First-principles data

At the PBEsol level, Co1 Ir5 [Amm2] (parallel (FM) spin order) shows a DOS near EF (about ±0.4 eV) of 1.286 states/eV per atom, an electron spin polarization in an energy window around EF of 1.82 % and a largest atomic spin magnetic moment of 1.149 μB.

At the rSCAN level, Al5 Co3 Ge1 Ir3 [Cmm2] shows a DOS near EF (about ±0.4 eV) of 0.226 states/eV per atom, an electron spin polarization in an energy window around EF of 42.46 % and a largest atomic spin magnetic moment of 0.877 μB.